r2SCAN predicts that tetragonal Ag₈TiSc (space group P4/m) has a volumetric mass density of 9.196 g/cm^3, an average nearest-neighbour interatomic distance of 2.865 Å, a lattice parameter a of 6.556 Å, a lattice constant c of 4.016 Å and a mean distance between the titanium site and the 12 closest atoms of 2.872 Å.